Computed values

[DFT (PBEsol)] monoclinic Cd₃In₂SnO₈ in Cm, +1.6% (010) biaxial strain: first-shell Cd bond distance (max.) = 2.322 Å, lattice strain perpendicular to the (010) planes = -1.819 %